First-principles data

According to a collision-limit estimate on ωB97M(2)//PBE0-D3(BJ), the gas-phase reaction [ZnH(OMe)]2 → 2 ZnH(OMe) (remark: not checked against measurements) has a log10 of an upper bound on the high-pressure rate constant in s⁻¹ (200 °C) of -1.4, a log10 of an upper bound on the high-pressure rate constant in s⁻¹ (300 °C) of 1.8 and a log10 of an upper bound on the high-pressure rate constant in s⁻¹ (400 °C) of 4.1.
At the DFT (r2SCAN) level, Al on Zn's site next to a vacancy of O in InGaZnO4 (space group P2/m) (with its cations ordered, on the O site with 2 Ga + 2 Zn neighbours at a mean 2.03 Å, net spin 1 μB at charge +2 and 0 μB at charge +1, in a metastable form at charge +2) (remark: one charge is never the lowest (negative U); the pair isn't bound at some charges; such values missed their lab check) shows a relaxation energy (charge +2, from the geometry of charge +1) of 1.10 eV, a Huang Rhys factor (charge +2, from the geometry of charge +1) of 53, an effective phonon energy (charge +2, along the +2/+1 configuration coordinate) of 17 meV, a relaxation energy (charge +1, from the geometry of charge +2) of 1.04 eV, a Huang Rhys factor (charge +1, from the geometry of charge +2) of 44 and an effective phonon energy (charge +1, along the +2/+1 configuration coordinate) of 19 meV.
At the LAK on r²SCAN geometries level, an O atom (bonded to 4 In; 3.80 Å from the defect) at interstitial H (charge -1; as a hydroxyl; nearest metals In at 2.5 Å, In at 2.8 Å, In at 2.8 Å, In at 3.1 Å and In at 3.4 Å) in amorphous In-Zn-O with In:Zn = 2:1 (remark: such values missed their lab check; a learned potential made the glass; metals trap two of the electrons, and in HSE06 such forms are almost never as stable as charge +1; includes a lasting rearrangement of the glass) shows a quadrupole coupling C_Q of ¹⁷O of 1.77 MHz.
According to r²SCAN+rVV10, the reaction Si-O + HBr → Si-Br + H-O of one molecule with one Si-O bond in amorphous organosilicate dielectric (SiCOH) with a CH2 bridge fraction of 0.25 (model composition Si32C16O48H32) (in the product state after cleavage of one typical Si–O bond (length 1.6 Å, Si–O–Si angle 158°, Si center bound to 4 O, departing O to 2 Si)) (remark: the glass is a bond-switching model; the attacked bond doesn't fully break) has a Bader charge of the attacked Si of 3.19 e, a Bader charge of the leaving O of -1.53 e, a Bader charge of the molecule's Br of -0.70 e and a Bader charge of the transferred H of 0.67 e.
At the rev-vdW-DF2 level, the reaction Mo(NH)I2* → Mo(NH)I* + I* on Mo/N-terminated β-Mo2N(001) (remark: this method missed its lab check; the program warned about an electronic state) shows an activation barrier from the adsorbed reactant of 0.04 eV.
At the DFT (r2SCAN) level, Dy-doped polar orthorhombic Hf0.5Zr0.5O2 (Pca2₁) with Dy on 18.8% of cation sites and charge-compensating vacancies on 4.69% of O sites (fully relaxed, one Hf13Zr13Dy6O61 special quasirandom structure (SQS), single-domain, x_1 along the long axis and x_3 along P, with P referenced to fluorite) (remark: not checked against measurements; the polar phase is strongly distorted; a more distorted form of the stress-free polar phase is lower) shows a piezoelectric constant e31 of 0.08 C/m², a piezoelectric constant e32 of -0.44 C/m², a piezoelectric constant e15 of 0.07 C/m² and a piezoelectric constant e24 of 0.50 C/m².
At the transition-state theory on r²SCAN+rVV10 level, the reaction Hf(NMe2)4 → C8H23HfN4* + H* (by C-H scission; Hf(NMe2)4 = tetrakis(dimethylamido)hafnium) at a full inhibitor layer of HCOOH (bound by HCOOH → CHO2* + ½ H2; 6.7 per nm²), less one molecule per cell, on bare copper(111) (1.48 nm² surface unit cell, gas-phase pressure of 10 Pa) (remark: not checked against measurements; an unconfirmed saddle; the inhibitors move aside, over an unknown barrier; with estimated vibrations) shows a Arrhenius activation energy of the reaction from the adsorbed state (250 °C) of 0.20 eV, a log10 of the prefactor of the reaction from the adsorbed state in s⁻¹ (250 °C) of 13.1, a log10 of the rate constant of the reaction from the adsorbed state in s⁻¹ (250 °C) of 11.2, a log10 of the reverse rate constant in s⁻¹ (250 °C) of 7.0 and a log10 of the reaction probability per collision (250 °C) of 0.0.
According to LAK on r²SCAN geometries, an O atom (bonded to 1 Ga and 3 Zn at 1.82 to 2.40 Å) in amorphous Ga-Zn oxide (Ga:Zn = 1:2) (defect-free, quenched sample 1) (remark: such values missed their lab check; a learned potential made the glass) has a quadrupole coupling C_Q of ¹⁷O of 3.23 MHz.
At the rev-vdW-DF2 level, RuO4 adsorbed on bare Ta(110) (coverage 0.81 per nm², reacted: split into RuO (on Ta) and 3 × O (on Ta), 3 Ru-O bonds opened) (remark: the same calculation in r2SCAN+rVV10 missed its lab check) shows a reactive adsorption energy from the gas (negative if exothermic) of -15.06 eV.
At the r²SCAN+rVV10 level, the band of the antisymmetric Si-C stretch of CH3 bonded to Si (mixed with the rock of CH3 bonded to Si; motion of the slab's own bonds; the lower in wavenumber of 2 such; one mode per cell) at the reacting site after the step N-H* + SiMe3(NMe2) → N-SiMe3* + HNMe2 on α-cristobalite SiO2(101) with 4.9 NH2 per nm² (1.6 nm² cell) (remark: one of several forms of this termination; the product may have lower forms) shows a mean length of the stretching bonds of 1.870 Å and a Cartesian force constant between the bond's two atoms (along the bond) of 14.6 eV/Å².
At the transition-state theory on HSE06-D3(BJ)//r²SCAN+rVV10 level, the reaction [C4H7O2]* + Ru(tmm)(CO)3 → [C4H7O2]Ru(tmm)(CO)2* + CO (Ru(tmm)(CO)3 = tricarbonyl(trimethylenemethane)ruthenium) at a full inhibitor layer of butanoic acid (bound by nPrCOOH + NH2* → C4H7O2* + NH3; 4.3 per nm²) on amorphous Si3N4 surface with 4.3 NH2 nm⁻² and 4.3 NH nm⁻² (1.16 nm² surface unit cell, gas-phase pressure of 10 Pa) (remark: not checked against measurements; its edge-sharing tetrahedra may be unusually reactive; one patch of a glass that a learned potential made; the slab has a lower form; with estimated vibrations) shows a Arrhenius activation energy of the reaction from the adsorbed state (250 °C) of 2.43 eV, a log10 of the rate constant of the reaction from the adsorbed state in s⁻¹ (250 °C) of -9.9, a log10 of the reverse rate constant in s⁻¹ (250 °C) of 11.9 and a log10 of the reaction probability per collision (250 °C) of -22.5.
At the scalar-relativistic CCSD(T) level, a pair of neutral Re and Bi atoms in vacuum (zero of energy at infinitely separated atoms, lowest electronic state obtained) (remark: not checked against measurements) shows an interaction energy (1 Å apart) of 371.2 eV and an interaction energy (1.1 Å apart) of 240.1 eV.
At the TASK level, an O vacancy with added 2 H near the interface of SiO2 on the polar faces of 4H-SiC (0.9 Å into the amorphous SiO2 from interface 1, the Si face, (0001), of 4H-SiC against SiO2) (remark: one site in one model; one charge is only metastable; the same calculation in HSE06 missed its lab check) shows a transition level above valence band of 4H-SiC (+1/0) of -1.00 eV.
At the binary-encounter-Bethe (BEB) theory on Hartree-Fock orbitals with an ωB97M-V threshold level, gaseous SrMe2 (name: dimethylstrontium) (remark: not checked against measurements) shows a peak total electron-impact ionization cross section of 12.3 Å² and an electron energy at the peak of the ionization cross section of 56 eV.
At the hybrid DFT (HSE06) level, orthorhombic Pca2_1 HfO2 with Gd and Ti on 6.25% and 3.12% of the cation sites and compensating V_O on 1.56% of the O sites (fully relaxed, one Hf29Gd2TiO63 special quasirandom structure (SQS), single-domain, x_1 along the long axis and x_3 along P, with P referenced to fluorite) (remark: not checked against measurements) shows an elastic constant C11 of 303 GPa, an elastic constant C22 of 387 GPa, an elastic constant C33 of 391 GPa, an elastic constant C23 of 119 GPa, an elastic constant C13 of 83 GPa and an elastic constant C12 of 113 GPa.
At the CCSD(T) with measured sublimation enthalpies and rev-vdW-DF2's formation energy of the solid level, the reaction NbI5(g) + 13/4 SiH2Cl2(g) → NbSi2(s) + 5/4 SiI4(g) + 13/2 HCl(g) shows a reaction enthalpy at 298 K of 2.18 eV.
According to HISS, N on O's site in β-Ga2O3 (space group C2/m) (on the O site with 3 Ga neighbours at a mean 1.87 Å, net spin 1 μB at charge 0 and 0 μB at charge -1, in a metastable form at charge -1) (remark: the host also self-traps holes; such values missed their lab check) has an emission width at 0 K (hole capture at charge -1) of 0.58 eV.
At the r²SCAN+rVV10 level, fluorinated monoclinic ZrO2(001) with 7.5 bridging F/nm², after adsorption of 5.6 HF/nm² (1.07 nm² surface cell) (remark: a rebuilt layer, which a real surface needn't reach) shows a mean Bader charge before the modification (surface Zr bonded to 1 F of the added atoms) of 2.70 e, a mean Bader charge after the modification (surface Zr bonded to 1 F of the added atoms) of 2.78 e, a mean length of the intact back bonds to F, O before the modification (surface Zr bonded to 1 F of the added atoms) of 2.123 Å and a mean length of the intact back bonds to F, O after the modification (surface Zr bonded to 1 F of the added atoms) of 2.158 Å.
According to LC-ωPBE-D3(BJ)/SMD//B3LYP-D4, the aqueous cleavage of the Sn-O bond of Sn(OH)3-OGa(OH)2(H2O) (a cluster model of an oxide of In, Ga, Zn or Sn, such as IGZO or ITO) by F⁻ (3 added explicit waters, c(etchant) = 1 mol/L, via initial addition of the new group to the metal) (remark: this method missed its lab check; the metal has fewer neighbors than in many solids, so may react far more easily than its film; the metal may hold too few waters; ωB97M-V's barriers on metals are below measured ones; forms with a further bridge, which can be much lower, were left out) has a Gibbs energy barrier at 25 °C (largest rise from the reactants or any minimum reached first) of 47.3 kJ/mol and a log10 of the Eyring rate per bond in s⁻¹ (25 °C, 1 mol/L of etchant) of 4.5.
According to r²SCAN+rVV10, the reaction N(g) → N(surface) on Ir(111) + 1.3 N/nm² (adsorbed on the bare surface) (0.76 nm² surface cell) (remark: this method missed its lab check) has a mean reaction energy (from zero up to this coverage) of -5.18 eV.
According to PBEsol on r²SCAN+rVV10 geometries, a N-site vacancy defect within a 180° ferroelectric domain wall lying in the (10-10) plane of wurtzite AlN (zigzag inversion domain wall IDB*, defect charge +1, one defect in every 185 Å² of wall plane, wall held planar throughout its motion) (remark: not checked against measurements; uncorrected for its images' field, which can attract the wall) has a barrier for the wall to step through the defect (easier direction) of 4.907 eV, a barrier for the wall to step through the defect (harder direction) of 5.132 eV, a highest overall climb for the wall to pass the defect (easier direction) of 5.798 eV and a highest overall climb for the wall to pass the defect (harder direction) of 5.811 eV.
At the RPBE//rev-vdW-DF2 level, the reaction CH3CH(CH3)NCHCH* → CH3C(CH3)NCHCH* + H* on Si-terminated NiSi2(111) (remark: not checked against measurements) shows a reaction energy (each species adsorbed separately) of 1.24 eV.
At the ωB97X-D3(BJ) level, the gas-phase reaction HfI4 + SiH3NHSiH3 → Hf(N(SiH3)2)I3 + HI (second reactant: a molecular model of an imide bridge; surface modeled: silicon nitride) (remark: the new group bends back onto the metal, which a surface may not allow) shows a Hf-N distance (new bond in the first product) of 2.00 Å, a Hf-N Mayer bond order (new bond in the first product) of 1.08 and a Hirshfeld charge on the Hf in the first product of 0.49 e.
At the LAK + Landauer transport level, Si at the Σ5 (310)[001] symmetric tilt grain boundary in bcc Mo (substituting for Mo, 6.37 solute atoms per nm²) (remark: the same calculation in r2SCAN missed its lab check on pure metals' clean boundaries; the solute changed the boundary's structure) shows a specific resistance added to the clean boundary's of 0.57 fΩ m², a specific resistance of 1.27 fΩ m², a mean electron reflection probability of 60.1 % and a Landauer conductance per area of 0.4723 ×10¹⁵ S/m².
At the r²SCAN+rVV10 level, an isolated Cu atom on suspended defect-free single-layer 2H-WSe2, strained 6% biaxially in tension (at the relaxed adatom position) shows a Bader charge of Cu of 0.44 e, a shortest Cu-Se distance of 2.35 Å and a shortest Cu-W distance of 2.63 Å.
At the r²SCAN+rVV10 level, polar orthorhombic ZrO2 (space group Pca2_1) with 3.12% of the cations replaced by Lu and 3.12% by Nb (fully relaxed, one Zr30LuNbO64 special quasirandom structure (SQS), single-domain, x_1 along the long axis and x_3 along P, with P referenced to fluorite) (remark: not checked against measurements) shows a piezoelectric constant e33 of -1.67 C/m², a piezoelectric constant e31 of -1.81 C/m², a piezoelectric constant e32 of -1.93 C/m², a piezoelectric constant e15 of -0.27 C/m² and a piezoelectric constant e24 of 0.75 C/m².
According to ωB97M-V//PBE0-D3(BJ), the gas-phase reaction ScBr → Sc + Br (remark: not checked against measurements; spin-contaminated; a ground state's spin is unsure) has a bond dissociation enthalpy at 298 K of 362.7 kJ/mol, a Gibbs energy of reaction at 298 K and 1 bar of 332 kJ/mol, a Gibbs energy of reaction at 500 K and 1 bar of 311 kJ/mol and a Gibbs energy of reaction at 700 K and 1 bar of 289 kJ/mol.
According to DLPNO-CCSD(T)/CBS//B3LYP-D4 plus ωB97M-V/SMD solvation, water attack on cluster-modeled SiO2 (SiF3-OSiH3) with Si-O bond rupture in aqueous solution (+3 explicit H2O, pure H2O, associative) (remark: this method missed its lab check; in ωB97M-V/SMD it lies below a neighboring minimum, so is no barrier from that side) has a Gibbs energy of the second transition state relative to the separated reactants (H transfer, 25 °C) of 21.4 kJ/mol.
According to LAK, half-Heusler MgCuBi (crystal structure from r2SCAN) has a mean Fermi velocity of 8.15 ×10⁵ m/s.
At the optB88-vdW//r²SCAN+rVV10 level, the reaction O-H* + Ru(tmm)(CO)3 → O-Ru(CO)3(tmm·H)* (Ru(tmm)(CO)3 = tricarbonyl(trimethylenemethane)ruthenium) at a full inhibitor layer of acetic acid (bound by AcOH + OH* → C2H3O2* + H2O; 6.7 per nm²), less one molecule per cell, on amorphous HfO2 with 6.7 OH per nm² (1.19 nm² cell) (remark: not checked against measurements; a surface atom is drawn up, over an unknown barrier; one patch of a glass that a learned potential made) shows a reaction energy (from the separated reactants to the adsorbed products) of 0.26 eV.
At the r²SCAN+rVV10 level, the reaction GeCl4 → GeCl3* + Cl* on clean silicon (100) surface with p(2×2) ordering of buckled dimers (1.18 nm² supercell) (remark: this method missed its lab check on barriers; a lower path may exist; a lower, reacted state exists) shows an activation barrier (from the adsorbed state) of 0.09 eV.
According to r²SCAN+rVV10, the reaction Si-C + H2 → Si-H + H-C of one molecule with one Si-C bond in amorphous SiC:H with a hydrogen content of 42 at.% (simulation cell Si40C44H60) (at one 1.97 Å bond picked for a low transition state, with the attacked Si bonded to 3 C and 1 Si, and the leaving C to 2 H and 2 Si at angles of 103°, 110° and 130° to the bond, with the molecule beside it, before it reacts) (remark: the glass is a bond-switching model) has a distance from the attacked Si to the leaving C of 1.96 Å, a distance from the attacked Si to the molecule's attacking H of 2.37 Å, a distance from the molecule's attacking H to the transferred H of 0.75 Å and a distance from the leaving C to the transferred H of 2.69 Å.